Task: estimate the GFN1-xTB (tight binding) result for O8 Si1 Ti3 [No. 10] (-3.6% biaxial strain parallel to (001)).
Answer: hole mass (harmonic mean over directions) 0.946 m_e, energy relative to the unstrained cell 24.82 meV/atom and mean in-plane stress, positive in tension -12.66 GPa

Q: What does DFT-PBE give for lithium tantalum fluoride (LiTaF3) [No. 148] (remark: doubtful: the gap is so narrow that the bands may be inverted)?
A: The hole mass (harmonic mean over directions) is 0.189 m_e.

Task: estimate the DFT (LDA) result for gallium aluminum oxide (GaAlO3) [No. 8] (-2% biaxial strain parallel to (010)) (remark: doubtful).
Answer: hole mass (harmonic mean over directions) 4.073 m_e

Task: estimate the DFT (LDA) result for Ge1 O8 Si1 Zr2 [No. 115] (+3% equibiaxial strain in (100), other strain components zero) (remark: doubtful).
Answer: hole mass (harmonic mean over directions) 2.381 m_e

Task: estimate the DFT-PBEsol result for O5 Sb1 Ta1 [No. 107] (remark: doubtful).
Answer: hole mass (harmonic mean over directions) 1.443 m_e

Task: estimate the rev-vdW-DF2 result for ZrTiPtSe6 [R3] (on the lattice of ZrSnPtSe6) (remark: doubtful: the gap is so narrow that the bands may be inverted).
Answer: hole mass (harmonic mean over directions) 0.543 m_e

Q: What does DFT-PBEsol give for yttrium tantalum oxide (YTaO4) [No. 115]?
A: The hole mass (harmonic mean over directions) is 1.329 m_e.

Task: estimate the rVV10 result for Sc2Ge2Te5 [P-3m1].
Answer: hole mass (harmonic mean over directions) 0.703 m_e

Q: What does DFT-PBEsol give for Ge1 Hf1 O8 Si2 [No. 156] (P = 1.5 GPa)?
A: The hole mass (harmonic mean over directions) is 1.720 m_e.

Task: estimate the DFT (LDA) result for Ge4 S1 Se3 [No. 26] (uniaxial strain ∥ [100]: -1%).
Answer: hole mass (harmonic mean over directions) 0.354 m_e

Q: What does DFT (LDA) give for N2 Pb1 Si1 [No. 156]?
A: The hole mass (harmonic mean over directions) is 0.425 m_e.

Task: estimate the DFT-PBE result for a 2D slab of tin bismuth indium telluride (SnBiInTe4).
Answer: hole mass (harmonic mean over directions) 0.240 m_e

Q: What does mBJ give for sodium chromium oxide (NaCrO2) [No. 12] (-1.5% biaxial strain parallel to (001))?
A: The hole mass (harmonic mean over directions) is 3.024 m_e and the largest spin moment on one atom is 2.715 μB.

Task: estimate the GFN1-xTB (tight binding) result for S1 Se1 W1 [No. 187].
Answer: hole mass (harmonic mean over directions) 0.725 m_e

Task: estimate the DFT-PBE result for Ge3Si7 [Cm] (-1.6% uniaxial strain along [010]) (remark: doubtful: the gap is so narrow that the bands may be inverted).
Answer: hole mass (harmonic mean over directions) 0.177 m_e

Task: estimate the DFT-PBEsol result for N8 Si6 Sr1 [No. 44] (uniaxial strain ∥ [001]: -4.5%) (remark: doubtful).
Answer: hole mass (harmonic mean over directions) 1.365 m_e

Task: estimate the DFT-PBEsol result for barium strontium hafnium oxide (BaSrHf2O6) [No. 123] (+2% biaxial strain parallel to (100)) (remark: doubtful).
Answer: hole mass (harmonic mean over directions) 1.229 m_e and energy relative to the unstrained cell 12.70 meV/atom

Task: estimate the rev-vdW-DF2 result for Ge1 N8 Si5 [No. 6] (-3% equibiaxial strain in (010), other strain components zero).
Answer: hole mass (harmonic mean over directions) 0.980 m_e

Q: What does DFT-PBEsol give for Se1 Te4 Zn5 [No. 160]?
A: The hole mass (harmonic mean over directions) is 0.189 m_e.

Q: What does DFT-PBE give for sodium aluminum niobium oxide (NaAl2NbO6) [No. 99] (remark: doubtful: the gap is so narrow that the bands may be inverted)?
A: The hole mass (harmonic mean over directions) is 1.476 m_e.

Task: estimate the DFT-PBE result for Ru1 S1 Sb1 [No. 14] (uniaxial strain ∥ [010]: +1.5%).
Answer: hole mass (harmonic mean over directions) 0.605 m_e

Q: What does DFT-r2SCAN give for CdZn3O4 [I-42m]?
A: The hole mass (harmonic mean over directions) is 0.400 m_e.

Q: What does DFT-PBEsol give for Al2PAs [P3m1] (-3% biaxial strain in the (11-20) plane)?
A: The hole mass (harmonic mean over directions) is 0.373 m_e, the energy relative to the unstrained cell is 18.82 meV/atom and the mean in-plane stress, positive in tension is -4.526 GPa.

Q: What does DFT (LDA) give for lithium gold chloride (Li5AuCl6) [No. 12] (constrained to the Li5AgCl6 lattice) (remark: doubtful)?
A: The hole mass (harmonic mean over directions) is 2.407 m_e.

Task: estimate the vdW-DF-cx result for Ge1 Hf1 O6 Zr1 [No. 156].
Answer: hole mass (harmonic mean over directions) 0.976 m_e

Experimentally, unstrained MnS (α, Fm-3m) has an ordered moment of 5 μB (for Mn, 4.2 K).
Task: estimate the DFT-PBEsol result for manganese sulfide (MnS) [No. 166] (+1.2% biaxial strain parallel to (0001)).
Answer: hole mass (harmonic mean over directions) 0.224 m_e, largest spin moment on one atom 3.957 μB, energy relative to the unstrained cell 1.633 meV/atom and mean in-plane stress, positive in tension 1.647 GPa

Task: estimate the DFT-PBEsol result for Mg1 O6 Si2 Zn1 [No. 15].
Answer: hole mass (harmonic mean over directions) 4.848 m_e

Q: What does DFT-PBEsol give for CdHgZn2S4 [P1] (P1 order with 58% unlike pairs)?
A: The hole mass (harmonic mean over directions) is 0.264 m_e and the energy relative to the Cm order with 46% unlike pairs is -14.83 meV/atom.

Task: estimate the PBE+D3 result for cesium antimonide (Cs3Sb) [No. 225] (P = 2 GPa).
Answer: hole mass (harmonic mean over directions) 0.609 m_e

Task: estimate the DFT (LDA) result for ScGa3O6 [R-3] (on the lattice of ScIn3O6) (remark: doubtful).
Answer: hole mass (harmonic mean over directions) 1.009 m_e

Q: What does DFT (LDA) give for Sn3ZrS4Se4 [P-3m1]?
A: The hole mass (harmonic mean over directions) is 0.549 m_e.

Q: What does DFT-PBEsol give for B3 Ga4 P7 [No. 8] (uniaxial strain ∥ [001]: +1.5%)?
A: The hole mass (harmonic mean over directions) is 0.268 m_e.